Calculated properties

Task: estimate the hybrid DFT (HSE06) result for ZnBeO2 (I-42d).
Answer: min[E_CB2(k) − E_CB1(k)] for k near the CBM (HSE06, up to 5 eV) 2.76 eV

Task: estimate the PBE0 result for CaHf4N6 (Cmcm) (remark: without LO-TO splitting).
Answer: highest optical phonon frequency at Γ 870 1/cm

Task: estimate the r2SCAN+rVV10 result for ordered Mg0.4Zn0.6Se0.2S0.8 (Cm).
Answer: incompressibility 70 GPa

Task: estimate the Boltzmann equation in r2SCAN+rVV10, with Cd's mass set to 200.6 result for MgCd2Te3 (Imm2) (temperature: 300, mass of: Cd, mass: 200.6).
Answer: Tr(κph)/3 at room temperature from the phonon Boltzmann equation at the r2SCAN level, with one atomic species assigned a different mass 3.20 W/m-K, lattice thermal conductivity along the most conductive direction at room temperature (BTE, r2SCAN, atomic mass of one element changed) 3.55 W/m-K, smallest principal component of the lattice thermal conductivity tensor at room temperature from the Boltzmann transport equation with r²SCAN and a modified mass for one element 2.78 W/m-K, r2SCAN-BTE phonon thermal conductivity anisotropy factor (highest/lowest direction) at room temperature after changing the atomic mass of one element 1.28, κ_lat (avg., isotopically pure, 300 K, r2SCAN-BTE, mass of one element modified) 3.24 W/m-K and average phonon linewidth-to-frequency ratio at room temperature from the r2SCAN Boltzmann transport equation with the mass of one element modified 2.17 %

Task: estimate the DFT (r2SCAN) result for TiNbCu (P4/nmm).
Answer: hyperbolic window width ΔE 0.00 eV, CIE 1976 a,b chroma 4, color coordinate L* 81, redness (a*) 4, CIE b* 2 and minimum ħω_p over polarizations 3.66 eV

Task: estimate the DFT (r2SCAN) result for Mn2SiB2 (Cmmm).
Answer: magnetic moment per atom 0.00 Bohr magnetons per atom

Q: What does r2SCAN+rVV10 give for LiIn4AlSe8 (P-42m)?
A: The incompressibility is 32 GPa.

Task: estimate the r2SCAN+rVV10 result for Ge2S3 (Pnma).
Answer: mass density 3.87 g/cm3, energy above the convex hull of competing phases 83 meV per atom and cohesive energy Ec 3.75 eV per atom